crystal & symmetry & system & method & remark & result \\
\hline
SnSi₅C₆ & P3m1, No. 156 & - & PBE & - & calculated minimum direct band gap 2.426 eV \\
ScIn₂AlN₄ & Cmmm, No. 65 & - & PBE & doubtful: it includes the strain energy of another functional's geometry & E_f -0.5 eV per atom \\
Ir₂Cu & I4/mcm, No. 140 & - & PBEsol & - & c-axis resistivity scaling figure of merit (ρ0λ) 4.962 10⁻¹⁶ Ω m²; shear modulus (VRH average) 51.55 GPa; Hill Young's modulus EH 145.8 GPa; elastic tensor component C11 334.3 GPa; elastic tensor component C12 257.6 GPa; elastic tensor component C13 233.0 GPa \\
ordered TiGa₀.₅Al₀.₅ & Cmmm, No. 65 & - & PBEsol & without LO-TO splitting & top zone-centre optical mode 346 1/cm \\
SnMgSTe & R3m, No. 160 & - & GW (G₀W₀@PBE) & - & calculated minimum direct band gap 1.208 eV \\
In₂NSb & R3m, No. 160 & - & r2SCAN & - & electronic density of states near the Fermi level (within about 0.2 eV) 0.293 states/eV per atom \\
LaOBiS₂ & - & nanosheet, ε_biax = +3% in plane & HSE06@PBE & - & calculated band gap 1.4 eV \\
Fe₅Co₃Ni₂ & Cmmm, No. 65 & (001) in-plane biaxial strain of +2% & PBEsol & - & lattice parameter a 3.634 angstrom; b-axis lattice constant 18.24 angstrom; c 3.272 angstrom; density ρ 8.780 g/cm³; average nearest-neighbour interatomic distance 2.441 angstrom; shortest Co–neighbor distance in the first coordination shell 2.434 angstrom \\